First-principles data

r2SCAN molecular dynamics gives one impact of a neutral 75 eV Ar atom on Si(100)-(2×1) surface with all dimers doubly occupied by F (one per dimer atom) (incident along the normal, on a line that passes 1.31 Å from Si 2.5 Å below the top and 0.63 Å from Si 3.9 Å below the top, slab at 0 K) (remark: the slab is thin for this impact; one trajectory, not a mean) a maximum depth d_max of Ar below the topmost host atom (negative above it) of 4.73 Å.
r2SCAN molecular dynamics predicts that one impact of a neutral 25 eV Ar atom on uncovered Cu(100) substrate (incident along the normal, aimed at a point 0.1 Å from the highest Cu atom, on a line that passes 0.10 Å from Cu at the top and 1.69 Å from Cu 1.8 Å below the top, slab at 0 K) (remark: one trajectory, not a mean) has a maximum depth d_max of Ar below the topmost host atom (negative above it) of -1.22 Å, a projectile–Cu distance of closest approach of 1.38 Å and an energy of the most energetic Cu recoil in the target of 18.98 eV.
PBEsol molecular dynamics predicts that one impact of a neutral 50 eV Ar atom on fluorinated monoclinic HfO2(-111), with 18.3 F per nm², after adding 6.1 HF per nm² (incident along the normal, on a line that passes 1.12 Å from H 2.2 Å below the top and 0.58 Å from O 2.9 Å below the top, slab at 0 K) (remark: not checked against measurements; one trajectory, not a mean) has a maximum depth d_max of Ar below the topmost host atom (negative above it) of 3.85 Å and a maximum recoil energy ER,max over slab atoms of 22.52 eV.
r2SCAN molecular dynamics predicts that one impact of a neutral 25 eV Ar atom on slab of Si0.5Ge0.5(100)-(2×1) with one Cl at each end of every surface dimer (incident along the normal, aimed at a point 0.1 Å from the middle of the widest gap between the top atoms, on a line that passes 1.85 Å from Ge 1.2 Å below the top and 0.23 Å from Ge 2.5 Å below the top, slab at 0 K) (remark: the slab is thin for this impact; one trajectory, not a mean) has a maximum depth d_max of Ar below the topmost host atom (negative above it) of 1.17 Å.
r2SCAN molecular dynamics gives one impact of a neutral 50 eV Ar atom on β-Si3N4(0001) with 6.0 NH2/nm² and 6.0 NH/nm² after substituting Cl for 6.0 NH2/nm² (incident along the normal, aimed at a point 0.1 Å from the highest Si atom, on a line that passes 1.00 Å from Cl 1.7 Å above the top and 0.10 Å from Si 0.1 Å below the top, slab at 0 K) (remark: one trajectory, not a mean) a maximum depth d_max of Ar below the topmost host atom (negative above it) of -0.63 Å, a projectile–Cl distance of closest approach of 1.59 Å, a projectile–H distance of closest approach of 1.87 Å, a projectile–N distance of closest approach of 1.92 Å, a projectile–Si distance of closest approach of 1.89 Å and an energy of the most energetic Si recoil in the target of 1.42 eV.
r2SCAN molecular dynamics gives one impact of a neutral 50 eV Ar atom on (0001) surface of α-quartz SiO2 with 9.7 geminal silanols per nm², after 6.3 OH/nm² have been substituted by Cl (incident along the normal, on a line that passes 1.52 Å from Cl 0.7 Å above the top and 1.33 Å from O 2.2 Å below the top, slab at 0 K) (remark: one trajectory, not a mean) a maximum depth d_max of Ar below the topmost host atom (negative above it) of 6.29 Å, a projectile–Cl distance of closest approach of 1.81 Å, a projectile–O distance of closest approach of 1.64 Å and a projectile–Si distance of closest approach of 2.07 Å.